SbRh$_3$ (Pm$\bar{3}$m, no. 221), +2.4% (001) biaxial strain / HSE06 / density of states within about 0.2 eV of the Fermi energy 0.261 states/eV per atom / average Fermi velocity 4.847 10⁵ m/s / E(ε) − E(0) 19.77 meV atom⁻¹ / mean in-plane stress σ$_∥$ (positive = tensile) 8.436 GPa